DFT results

formula	symmetry	theory	hole band mass in a direction inclined at 4° to [100] [m0]	hole effective mass along the b axis [m0]	valence-band hole effective mass at an angle of 4° to the reciprocal axis c* [m0]
RbMgMnCl6	C2	r2SCAN+U+rVV10	5.0	17	50